DFT results

[LAK] ordered Ga0.5Al0.5N (P1, #1), substitutional C on the N site (site 3 of 6), 1-in-12 replacement: net spin magnetisation per cell = 1 μB, maximum site-projected spin moment = 0.332 μB
[BLYP] Hf2GeSiO8 (C2), In substituting for Hf (site 2 of 2), 1 in 4: net spin magnetisation per cell = 0.999 μB, maximum site-projected spin moment = 0.084 μB
[PBEsol] potassium orthotungstate (P-1, #2), substitutional Ta on the W site, 1-in-4 replacement: net spin magnetisation per cell = 1 μB, maximum site-projected spin moment = 0.212 μB
[PBE+D4] Ga7Te10 (R32), neutral Ga vacancy (site 1 of 3), 34-atom cell: net spin magnetisation per cell = 0.997 μB, maximum site-projected spin moment = 0.061 μB